Simulation summary

gas-phase reaction BiH2(NMe2) → BiH + HNMe2 / PBE0-D3(BJ) / magnitude of the transition state's imaginary frequency: 1395 cm-1 / Bi-H distance in the transition state (breaking bond): 1.862 Å / Bi-N distance in the transition state (breaking bond): 2.288 Å / N-H distance in the transition state (forming bond): 1.562 Å
amorphous Al2O3 with 7.2 OH per nm², reaction [C11H19O2]* + Mo(CO)6 → [C11H19O2]Mo(CO)5* + CO at a full inhibitor layer of 2,2,6,6-tetramethyl-3,5-heptanedione (enol) (bound by Hthd + OH* → C11H19O2* + H2O; 1.8 per nm²), less one molecule per cell,, 1.11 nm² cell / optB88-vdW//r²SCAN+rVV10 (remark: not checked against measurements; one patch of a glass that a learned potential made; the slab has a lower form) / transition-state energy (relative to the separated reactants): 0.94 eV / activation barrier (from the adsorbed state): 1.83 eV / reaction energy (from the separated reactants to the adsorbed products): 0.36 eV / reaction energy (from the separated reactants to the separated products): 0.63 eV